First-principles data

* wurtzite GaN [No. 186], W at the Ga position (W_Ga), charge +1, spin 1, about C3v symmetry, nucleus: Ga with 4 N at 1.93 to 1.98 Å, 3.24 Å from the atom with the most spin, mean of 6 alike: DD-PBE0 on HSE06 geometries (remark: the isotropic part lacks core polarization) Fermi contact term for ⁶⁹Ga 57.3 MHz, Ga-69 dipolar hyperfine constant A_dip (A∥ = A_iso + 2A_dip) 2.70 MHz